Compound	Space group	System	Theory	Result
BaSrZrTaO6	I-4m2	-	HISS+SOC	calculated band gap 0.00 eV
triclinic C6H8S4	P1	4 GPa	HISS	CBM effective mass 2.81 m_0
β-CrRbCl3	-	-	mBJ	highest spin moment of any atom 3.725 μ_B
orthorhombic RuCoCaGe2	F222	F222 site ordering	DFT (PBEsol)	E_f -0.51 eV/atom